Simulation summary

Crystal, Symmetry, Case, Method, Remark, Result
Ge₂Sc₂Te₅, P-3m1, -, SevenNet-l3i5 (machine-learned potential), doubtful: it includes the strain energy of another functional's geometry, formation energy -0.67 eV per atom
cesium manganese chloride, R3m, "neutral manganese vacancy (site 3 of 3), periodic cell with 30 atoms", GGA-PBEsol, "doubtful: the moment doesn't fit the electron count, so bands are partly filled on this k-mesh", net spin moment of the cell 4.76 μB; largest spin moment on one atom 4.336 μB
VAg₃(111) surface, Pm-3m, 9.5 Å slab, GGA-PBE, -, density of states within about 0.2 eV of the Fermi level 0.995 states/eV per atom; spin polarisation near the Fermi level 59.53 %; largest spin moment on one atom 2.806 μB
In₃P₂As(11-20) surface, P3m1, 6.3 Å slab, GGA-PBEsol, -, electron affinity 4.63 eV
Nb₂S₂TeSe, -, freestanding sheet, GGA-PBEsol, -, mean distance to the nearest neighbour 2.526 Å; height between the outermost atoms 3.867 Å; lattice constant a 6.780 Å; lattice constant b 11.83 Å; mean distance from Se to its 3 nearest neighbours 2.586 Å; mean distance from Te to its 3 nearest neighbours 2.803 Å
TaNbC2, P-6m2, "(11-20) surface, 5.6 Å film", GGA-PBEsol, -, surface energy 2.31 J/m²
Cd4SeTe3, Cm, "(010) surface, 11.5 Å film", GGA-PBE, -, ionization potential 5.42 eV
Na6HgSb, P-6m2, "In substituting for Sb, 1 in 6", GGA-PBEsol, -, lattice constant a 6.847 Å; lattice constant c 5.487 Å; mean distance from the doped site to its 12 nearest neighbours 3.389 Å; change in volume per atom 0.338 %
YCN(010) surface, C2/m, 5.6 Å slab, HSE06 hybrid DFT, -, ionization potential 2.91 eV
Al6AsP2Sb3, Cm, "(010) surface, 12.4 Å film", GGA-PBEsol, -, surface energy 0.63 J/m²
Sc₂In₂AlN₅, R3m, -, PET-OMat-S (machine-learned potential), -, volume 11.5 Å³ per atom
InGa₂Sn₃, I-4m2, -, r2SCAN meta-GGA, -, density of states within about 0.4 eV of the Fermi level 0.522 states/eV per atom